Simulation summary

formula	theory	remark	result
gas-phase formation of Ru(C₂H₅)Cl₃ and Al(C₂H₅)₂Cl from RuCl₄ and Al(C₂H₅)₃ via ligand exchange	PBE0-D3(BJ)//ωB97X-D3(BJ)	not checked against measurements; a ground state's spin is unsure	reaction enthalpy at 298 K -159.9 kJ/mol
IrH(PF₃)₃ + H₂O → IrH₂(OH)(PF₃)₃ (gas phase, oxidative addition)	r2SCAN-D4//ωB97X-D3(BJ)	the same calculation in ωB97M-V missed its lab check on transition metals' reaction enthalpies	reaction enthalpy at 298 K -32.1 kJ/mol
Rh(CH₂CHCH₂)(CO) + SiH₂Cl₂ → Rh(CH₂CHCH₂)(SiH₂Cl)Cl(CO) (gas phase, oxidative addition)	PW6B95-D3(BJ)//ωB97X-D3(BJ)	the same calculation in ωB97M-V missed its lab check on transition metals' reaction enthalpies; an atom bridges the metal and another atom in the product	reaction enthalpy at 298 K -101.6 kJ/mol
homogeneous gas-phase protolytic reaction between Zr(CH₃O)₂Cl₂ and CH₃OH producing Zr(CH₃O)₃Cl and HCl	ωB97M-V//ωB97X-D3(BJ)	this method missed its lab check on transition metals' reaction enthalpies	reaction enthalpy at 298 K 22.1 kJ/mol; Gibbs energy of reaction at 100 °C and 1 bar 27.8 kJ/mol; Gibbs energy of reaction at 200 °C and 1 bar 30.1 kJ/mol; Gibbs energy of reaction at 300 °C and 1 bar 32.4 kJ/mol; Gibbs energy of reaction at 400 °C and 1 bar 34.7 kJ/mol
homogeneous gas-phase protolytic reaction between SiHCl₃ and CH₃CH₂OH producing SiCl₃OCH₂CH₃ and H₂	PW6B95-D3(BJ)//ωB97X-D3(BJ)	-	reaction enthalpy at 298 K -106.1 kJ/mol
the gas-phase protolysis Ta(OH)I4 + H2O → Ta(OH)2I3 + HI	PBE0-D3(BJ)//ωB97X-D3(BJ)	the same calculation in ωB97M-V missed its lab check on transition metals' reaction enthalpies	reaction enthalpy at 298 K -19.0 kJ/mol
abstraction Al(CH₃)₂Cl(g) + CF₃(g) → Al(CH₂)(CH₃)Cl(g) + CHF₃(g)	CCSD(T)//ωB97X-D3(BJ)	-	reaction enthalpy at 298 K -35.9 kJ/mol
gas-phase reaction of Al(CH₃)₂Cl with (CH₃)₃CNH₂ to form Al((CH₃)₃CNH)(CH₃)₂ by proton transfer and HCl elimination	PBE0-D3(BJ)//ωB97X-D3(BJ)	-	reaction enthalpy at 298 K 78.6 kJ/mol
CpRu(CO)2(C2H5) + CH₃CH₂OH gas-phase protolysis to Ru(CH₃CH₂O)(C₂H₅)(CO)₂ + CpH	ωB97M-V//ωB97X-D3(BJ)	this method missed its lab check on transition metals' reaction enthalpies	reaction enthalpy at 298 K 178.2 kJ/mol; Gibbs energy of reaction at 100 °C and 1 bar 171.9 kJ/mol; Gibbs energy of reaction at 200 °C and 1 bar 170.7 kJ/mol; Gibbs energy of reaction at 300 °C and 1 bar 169.6 kJ/mol; Gibbs energy of reaction at 400 °C and 1 bar 168.6 kJ/mol
gas-phase formation of MoH₂Cl₂ and BH₂Cl from MoHCl₃ and BH₃ via ligand exchange	r2SCAN-D4//ωB97X-D3(BJ)	not checked against measurements	reaction enthalpy at 298 K 45.6 kJ/mol
gas-phase ligand exchange RhCl3 + Si(CH3)3(N(CH3)2) → Rh(N(CH3)2)Cl2 + SiCl(CH3)3	r2SCAN-D4//ωB97X-D3(BJ)	not checked against measurements; a ground state's spin is unsure	reaction enthalpy at 298 K -122.5 kJ/mol
gas-phase abstraction SiH(N(CH3)2)3 + H → SiH(N(CH2)(CH3))(N(CH3)2)2 + H2	r2SCAN-D4//ωB97X-D3(BJ)	-	reaction enthalpy at 298 K -66.8 kJ/mol